[vdW-DF2] CuBi3O6(110) slab (P2/m), 9.5 Å thick layer: E_vac − E_CBM = 5.17 eV
[HISS] Ca2CdSbBi (Cmc2_1): calculated lowest direct band-gap energy E_dir = 0.773 eV, direction-averaged hole mass m_h (harmonic mean) = 0.146 m_e
[HSEsol] YCoSb2 (P4/nmm): electronic density of states near the Fermi level (within about 0.2 eV) = 0.477 states/eV per atom, spin polarisation of the electronic states near the Fermi level = -46.47 %, largest local magnetic moment (spin contribution) = 1.742 Bohr magnetons
[r2SCAN+D3(BJ)-ATM] In5AsSb4(010) slab (Cm), 9.1 Å thick layer (remark: doubtful: it includes the strain energy of another functional's geometry): γ_surf = 0.53 J/m^2